Computed values

Within vdW-DF-C09, the (010) surface of Au4CuGa (space group Cmmm) (21.7 Å film) is found to have a vacuum work function of 4.9 eV.

Within r2SCAN+SOC, the (001) GaTi2 surface (space group Cmcm) (thickness t = 9.1 Å) is found to have a vacuum work function of 4.4 eV.

A slab model of the (001) surface of Ga2Ni8Sb (thickness ≈ 11 Å, indices referred to the ordered cell) was studied in r²SCAN, where its vacuum work function equals 4.6 eV.

Within r2SCAN+SOC, the (110) PdLa3 surface (space group Cmcm) (thickness t = 3.7 Å) is found to have a vacuum work function of 2.6 eV.

Within HSE06, the (100) Bi4SnSc5 surface (space group I4/m) (thickness t = 9.4 Å) is found to have a vacuum work function of 4.4 eV.

Within BLYP, the (11-20) surface of FeCo2Ni (space group R3m) (7.4 Å film) is found to have a vacuum work function of 3.6 eV.

Within PBEsol, the (10-10) Ga3ZnY3Ge2 surface (space group P-62m) (thickness t = 18.3 Å) is found to have a vacuum work function of 3.1 eV.

Within PBEsol, the (11-20) Ni2CoV3Si3 surface (space group P3m1) (thickness t = 3.7 Å) is found to have a vacuum work function of 4.6 eV.

Within PBEsol, the (100) GaIn4Te4Se surface (space group Imm2) (thickness t = 8.5 Å) is found to have a vacuum work function of 4.5 eV.

Within HSE06, the (10-10) Zn2Ag3La surface (space group P63/mmc) (thickness t = 11.8 Å) is found to have a vacuum work function of 3.8 eV.

the (100) NbTaTi surface (space group I4mm) (thickness t = 4.9 Å) was studied in MGGAC, where its vacuum work function equals 3.6 eV.

Within r2SCAN+rVV10, the (100) surface of Nb2RuSi2 (space group P4/mbm) (12.1 Å film) is found to have a vacuum work function of 4.4 eV.

the (010) NiCoW2 surface (space group C2/m) (thickness t = 5.5 Å) was studied in HSE06 (remark: doubtful), where its vacuum work function equals 4.0 eV.

Within rMS-RPBEl, the (001) surface of Au4Si (space group C2221) (11.7 Å film) is found to have a vacuum work function of 4.8 eV.

Within HSE06, the (110) Ru2Y4Mg3 surface (space group P2/m) (thickness t = 13.6 Å) is found to have a vacuum work function of 3.1 eV.

the (001) Mo2V surface (space group I4/mmm) (thickness t = 13.8 Å) was studied in PBEsol, where its vacuum work function equals 4.1 eV.

the (010) Ni3K2S4 surface (space group Fddd) (thickness t = 9.9 Å) was studied in PBEsol, where its vacuum work function equals 4.1 eV.

The (11-20) surface of YPt2Al (space group R-3m) (6.5 Å film) was studied in HSE06, where its vacuum work function equals 4.1 eV.

A (110) film of Au3In3Sn2 (about 10 Å thick ({110} on the underlying tetragonal axes), with Sb for the outermost In) was studied in PBEsol, where its vacuum work function equals 4.5 eV.

Within BLYP, the (010) Mo3Nb2Ta surface (space group Cmmm) (thickness t = 9.2 Å) is found to have a vacuum work function of 3.8 eV.

the (010) Ni5Si surface (space group Cmmm) (thickness t = 5.1 Å) was studied in LDA+SOC, where its vacuum work function equals 5.3 eV.

the (110) Ga2FeY8 surface (space group C2/m) (thickness t = 9.5 Å) was studied in r2SCAN+rVV10, where its vacuum work function equals 3.2 eV.

the (101) Cu2SiSe4 surface (space group I-42m) (thickness t = 14.2 Å) was studied in HSE06, where its vacuum work function equals 5.9 eV.

the (110) AlCuNb surface (space group I4mm) (thickness t = 16.2 Å) was studied in PBEsol, where its vacuum work function equals 4.3 eV.